DFT results

[RPBE//r2SCAN+rVV10] α-cristobalite SiO2(101) with 4.9 single Si-OH groups per nm², reaction Al-O-H* + Hf(NMe2)4 → Al-O-Hf(NMe2)3* + HNMe2 (next cycle's ligand exchange; following O-H* + AlMe3 → O-AlMe2* + CH4 and then O-AlMe2* + H2O → O-AlMe(OH)* + CH4 and then O-AlMe(OH)* + H2O → O-Al(OH)2* + CH4; the grafted Al is bonded to one O and one OH of the surface), in-plane supercell area 1.63 nm² (remark: not checked against measurements): reactant adsorption energy (negative if bound) = -0.47 eV, energy of reaction from isolated reactants to isolated products, at the best site identified = -0.86 eV
[a collision-limit estimate on ωB97M(2)//PBE0-D3(BJ)] gas-phase reaction TaF5(py) → TaF5 + pyridine, py: pyridine (remark: not checked against measurements): maximum possible log10 k∞ at 200 °C, k∞ in s⁻¹ = 2.4, maximum possible log10 k∞ at 300 °C, k∞ in s⁻¹ = 5.2, maximum possible log10 k∞ at 400 °C, k∞ in s⁻¹ = 7.1
[harmonic transition-state theory on optB88-vdW//rev-vdW-DF2] the reaction RhH(PF3)4* → RhH(PF3)3* + PF3* on Rh(111) precovered with 5.1 P per nm², 1.57 nm² cell (remark: the same calculation in rev-vdW-DF2 missed its lab check on clean surfaces' barriers; the surface itself rearranges): log10 of the reverse rate coefficient in s⁻¹ per surface site at 300 °C, for unit coverages of the reacting species = -7.3
[GGA-PBEsol] superlattice of alternating rutile TiO2 and SnO2 layers in the (100) orientation, 5 + 1 cation layers per period, relaxed at zero stress, P2 (remark: not checked against measurements; the rutile cell can't hold a distortion that may lower it): lowest zone-centre optical mode frequency (36-atom cell, LO–TO splitting neglected) = 66 cm^-1, highest optical phonon frequency at q = 0 (36-atom cell, no non-analytical correction) = 793 cm^-1
[r²SCAN] amorphous mixed oxide of indium, gallium and zinc in the atomic proportions 4:1:1, In atom (neighbours O at 2.07, 2.16, 2.18, 2.23 and 2.27 Å; nearest metal In at 3.19 Å; 2.17 Å from the defect) at an O vacancy (charge +1; the missing O was bonded to 4 In; nearest metals In at 2.2 Å, In at 2.2 Å, In at 2.3 Å, In at 2.7 Å and In at 3.8 Å) (remark: a learned potential made the glass; it may ionize in a larger cell; this form is never the stable one in HSE06): atomic s spin population ρs in the PAW sphere = 0.025 electrons, l = 1 projected spin population in the atom's PAW augmentation sphere = 0.014 electrons, d contribution to the atomic spin moment inside the PAW sphere = 0.003 electrons
[rev-vdW-DF2] (0001) face of bare ruthenium, ordered monolayer of the sulfonic acid C8H18O3S (R-SO3H → RSO3* + ½ H2, R = octyl), 3.17 molecules/nm², 1 per cell (remark: this kind of calculation missed its lab check): monolayer thickness (top atom of the uncoated surface to top atom of the molecules, excluding H) = 9.5 angstrom
[HSE06 on r2SCAN geometries] amorphous mixed oxide of indium, gallium and zinc in the atomic proportions 1:2:1, O atom (neighbours Ga at 1.83 Å (which has 4 O), Ga at 1.89 Å (4 O), Zn at 1.92 Å (4 O); 2.41 Å from the defect) at an O vacancy (charge 0; the missing O was bonded to 3 Ga; nearest metals Ga at 1.5 Å, Ga at 1.7 Å, Ga at 2.6 Å, Ga at 3.4 Å and Zn at 3.4 Å) (remark: such values missed their lab check; a learned potential made the glass): ¹⁷O quadrupolar coupling constant C_Q = 5.12 MHz, asymmetry parameter η of the electric field gradient tensor = 0.49
[optB88-vdW//rev-vdW-DF2] bond-breaking step that turns adsorbed HCHO into adsorbed HCO plus hydrogen adatom on Al/Sc-terminated Al3Sc(111) (remark: the same calculation in rev-vdW-DF2 missed its lab check): energy barrier for the surface reaction from the adsorbed initial state = 0.94 eV, TS energy vs. gas-phase reactant = -1.30 eV
[r2SCAN+rVV10] rearranged model of NH2- and NH-bearing amorphous Si3N4 with HCl adsorbed at an areal density of 5.2 nm⁻², 1.16 nm² slab cell (remark: a rebuilt layer, which a real surface needn't reach; from a provisional projection; one patch of a glass that a learned potential made): ICOHP(Cl-Si), mean for added Cl bonded to 1 Si = -6.97 eV, ICOBI-derived mean bond order of Cl–Si bonds formed by added Cl having 1 Si in the first coordination shell = 0.78
[r2SCAN-D4//ωB97X-D3(BJ)] electron-attachment-induced SH loss from gas-phase Zr(SH)3 giving Zr(SH)2⁻ (remark: not checked against measurements): thermochemical onset at 0 K = 2.72 eV
[ωB97X-D3(BJ)] gaseous W(OH)3⁻, triplet, anion of: trihydroxotungsten: ZPE = 1.061 eV, lowest normal-mode frequency (harmonic) = 156 cm^-1, harmonic wavenumber of the highest-frequency mode = 3742 cm^-1
[r2SCAN+rVV10] freestanding (-111)-oriented monoclinic HfO2 (P21/c) thin film with a thickness of 6 cation layers, bare, doped with 1 Ti for Hf per 44 Å² cell, dopants in the outermost cation layer (remark: not checked against measurements): E_sol vs. TiO2 (rutile, consumed) and HfO2 (monoclinic, released) = 0.052 eV per Ti, change in the vacuum level difference across the slab relative to the undoped slab (surface closer to the dopants minus surface farther away) = 0.15 eV
[HSE06 on r2SCAN geometries] a-InGaZnO4 (low density, 5.24 g/cc), O atom (bonded to 3 In at 2.06 to 2.11 Å), pristine, quenched model 6 (remark: such values missed their lab check; a learned potential made the glass): ¹⁷O quadrupolar coupling constant C_Q = 5.27 MHz
[ωB97M-V//ωB97X-D3(BJ)] the gas-phase dissociative ionization e⁻ + Ta(GeH3)Cl4 → TaCl4⁺ + GeH3 + 2 e⁻ (remark: not checked against measurements): thermochemical onset at 0 K = 8.95 eV
[PBEsol on r2SCAN geometries] an extra Pt atom in amorphous Ta36Si14N50, relaxed from the largest voids, mean over sites (remark: not checked against measurements; a learned potential made the glass; the glass settled further at some sites): dissolution energy relative to bulk Pt = 0.10 eV
[PBEsol + defect scattering theory] Al3Li in Pm-3m, No. 221, O_i (remark: not checked against measurements): specific residual resistivity (dilute limit) = 6.98 μΩ cm per at.%
[transition-state theory on ωB97M-V//r2SCAN+rVV10] hydrogen-covered silicon (001)-2×1 surface with a single subsurface carbon atom immediately under the reacting site, reaction SiCl2(g) + H* → SiHCl2* (insertion in a surface bond) at a surface Si atom, in-plane supercell area 2.36 nm² (remark: not checked against measurements): lg(r/s⁻¹) per free surface site, gas → TS, 1 Torr, 400 °C = -0.2, lg(r/s⁻¹) per free surface site, gas → TS, 1 Torr, 600 °C = 0.1, lg(r/s⁻¹) per free surface site, gas → TS, 1 Torr, 800 °C = 0.4, lg(r/s⁻¹) per free surface site, gas → TS, 1 Torr, 1000 °C = 0.7, log10 k_ads→TS (k in s⁻¹) at 400 °C = 8.0, log10 k_ads→TS (k in s⁻¹) at 600 °C = 9.0
[r2SCAN-D4//ωB97X-D3(BJ)] the reactant complex of the gas-phase abstraction Ru(cymene)(tmm) + H → Ru(cyclo[C(CH(CH3)2)CHCHC(CH2)CHCH])(tmm) + H2, doublet; cymene: p-cymene, tmm: trimethylenemethane (remark: not checked against measurements): enthalpy at 298 K with respect to the infinitely separated reactants = -0.1 kJ/mol
[ωB97M-V without VV10//ωB97X-D3(BJ)] gaseous BMe3(NMe3), name: trimethyl(trimethylamine)boron: magnitude of the dipole moment = 4.53 D
[PBE0-D3(BJ) on r2SCAN+rVV10 geometries] amorphous SiO2 with one OH group per six Si atoms (Si36O75H6 model), one N2 molecule, one amorphous cell, at its Si7O7 ring bottleneck, nearest atom 2.01 Å from the center in the gas-free matrix, minimum penetrant–matrix distance N–O 2.50 Å (remark: not checked against measurements; the glass is a bond-switching model): gas permeation barrier, taken as the maximum insertion energy along the easiest path through the glass with respect to the free gas = 1.20 eV, migration energy Em (deepest site to the peak of the lowest-barrier path across the glass) = 1.42 eV
[PBEsol ΔSCF on r2SCAN+rVV10 geometries] clean (111) surface of copper, Cl atom (bonded to Mo, and to 2 Cu of the surface; one of 2 alike) of intact adsorbed MoCl5, adsorbate coverage of 1.14 per nm² (remark: its lab check passed, but had no case like this; may include a change of magnetic state): binding energy of the Cl 2p3/2 photoemission line (zero at the Fermi level, calibrated using one measured line) = 198.55 eV
[B2GP-PLYP-D3(BJ)//ωB97X-D3(BJ)] gas-phase EI fragmentation pathway ZrCl(OH)3 + e⁻ → Zr(OH)3 + Cl⁺ + 2e⁻ (remark: not checked against measurements): thermochemical onset at 0 K = 18.04 eV
[r2SCAN+rVV10] otherwise H-passivated Si(001)-(2 × 1) surface, reaction Ga(C2H5)2* → GaH(C2H5)* + C2H4(g) (β-hydride elimination; the group's β H atom goes to the Ga atom that bore the alkyl) at the two atoms of one dimer (Si-Ga(C2H5)2 and Si-H), A_cell = 2.36 nm²: difference in surface-normal dipole per cell, reacted surface without any gaseous product minus the step's starting surface (positive towards the vacuum) = -0.13 e Å
[LAK] substitutional N at the O site in an amorphous Al2O3 stack between TiN(001) electrodes, interface 1, 2.1 Å from the electrode's outermost plane, site bonded to 3 Al and 1 Ti, 8.6×10¹³ /cm² (remark: one site in one model): electrons donated by the defect to the electrode (Bader) = -0.56, net Bader charge of the N atom = -2.29 e
[ωB97M-V//r2SCAN+rVV10] amorphous HfF4, reaction Hf* + 4 F* + H2(g) → Hf vacancy + HfHF3(g) + HF(g) at a top Hf atom (originally bonded to 6 F), 1.39 nm² cell (remark: r2SCAN+rVV10 missed its lab check on which materials etch; one site of one small amorphous model): overall reaction energy per atom removed = 5.05 eV
[ωB97M-V//r2SCAN+rVV10] α-AlF3(01-12) with one added AlF3 unit, reaction Al* + F* + Zn(C2H5)2(g) → Al(C2H5)* + ZnF(C2H5)(g) at the added Al atom (originally bonded to 5 F), 1.92 nm² cell (remark: not checked against measurements): ΔE of ligand uptake = 0.59 eV
[transition-state theory on ωB97M-V//r2SCAN+rVV10] a-Al2O3 (7.2 OH/nm²), reaction [C5H7O2]* + Ru(EtCp)2 → EtCp* + [C5H7O2]Ru(EtCp)* (Ru(EtCp)2 = bis(ethylcyclopentadienyl)ruthenium) at a full inhibitor layer of acetylacetone (enol) (bound by Hacac + OH* → C5H7O2* + H2O; 3.6 per nm²), less one molecule per cell,, in-plane cell area 1.11 nm², pressure of the gas 10 Pa (remark: not checked against measurements; from a constrained structure, not a true saddle; one patch of a glass that a learned potential made; the final products' energy is unknown; the slab has a lower form; with estimated vibrations): log10 of the net rate per site in s⁻¹ at 150 °C, for this reaction in the absence of competing ones = -65.5, log10 of the net rate per site in s⁻¹ at 250 °C, for this reaction in the absence of competing ones = -53.4, log10 of the net rate per site in s⁻¹ at 350 °C, for this reaction in the absence of competing ones = -45.2
[scalar-relativistic Hartree-Fock] an isolated pair of neutral Cd atoms, lowest electronic state found, relative to the separate atoms (remark: not checked against measurements): interaction energy at a separation of 0.8 Å = 649.9 eV, interaction energy at a separation of 0.9 Å = 412.0 eV, interaction energy at a separation of 1 Å = 268.0 eV, interaction energy at a separation of 1.1 Å = 177.6 eV, interaction energy at a separation of 1.2 Å = 119.6 eV, interaction energy at a separation of 1.3 Å = 79.19 eV
[PBEsol ΔSCF on r2SCAN+rVV10 geometries] (2×2)-O_fcc/Ir(111) at θ_O = 0.25, Cl atom (in Cl3Si; bonded to Si, and to Ir of the surface) of reacted Si2Cl6 (split into Cl2Si (on Ir and O), Cl3OSi (with O from the slab, on Ir) and Cl (on Ir)), adsorbate coverage of 0.98 per nm² (remark: not checked against measurements; other products may be lower): Cl 2p3/2 CLS vs. Si-bonded Cl in gas-phase Si2Cl6 (WF of the adsorbate-free surface added) = -1.12 eV
[HSE06] CuNi2Ti in Pmmn, No. 59, r2SCAN cell and atomic positions, with b > c > a: ρ₀λ product along a (constant mean free path approximation) = 9.59 ×10⁻¹⁶ Ω m², resistivity–mean free path product for transport along b, constant-λ approximation = 9.57 ×10⁻¹⁶ Ω m², product of bulk resistivity and electron mean free path for current along c, with constant mean free path = 23.4 ×10⁻¹⁶ Ω m², ρ0λ from the directionally averaged conductivity in the constant-mean-free-path approximation = 11.9 ×10⁻¹⁶ Ω m²
[LAK + Boltzmann transport with a constant mean free path] As3Sn4 in R-3m, No. 166, r2SCAN-relaxed structure (remark: the same calculation in r2SCAN missed its lab check; without dispersion, so weakly bound layers or chains may lie too far apart; the mean Hall coefficient's sign depends on the scattering that is assumed): ordinary low-field Hall coefficient RH for B ∥ a at 295 K (negative for electrons) = 2.74 ×10⁻¹⁰ m³/C, low-field ordinary Hall coefficient RH at 295 K for B ∥ c = 3.37 ×10⁻¹⁰ m³/C, orientationally averaged weak-field ordinary Hall coefficient at 295 K = 2.95 ×10⁻¹⁰ m³/C
[rev-vdW-DF2] the reaction Ru(cyclo[CCHCHCHCH])(Cp)* → Ru(Cp)* + cyclo[CCHCHCHCH]* on Ru/Si-terminated CsCl-type RuSi(110) (remark: the saddle has no imaginary mode on a rigid slab; the barrier may be too low, as DFT didn't follow the whole path): transition-state Ru–C bond length for the bond being broken = 3.26 angstrom, q_Bader(ads) at the TS = -0.84 e, zero-point energy contribution to the forward activation barrier = -0.03 eV